DFT results

When a surface Zn atom (bonded to 3 O, and to N of the adsorbate; 1.3 Å below the adsorbate-free surface's top heavy atom) beside intact adsorbed HNMe2 on hydroxylated wurtzite ZnO(0001), with 5.6 bridging OH per nm² (coverage 0.92 per nm²) is calculated with r²SCAN ΔSCF on r²SCAN+rVV10 geometries (remark: the slab has an unscreened polarization field; a bond of the surface opens), the final-state (screening) part of the Zn 2p3/2 shift (relative to the substrate's own line) is 0.03 eV.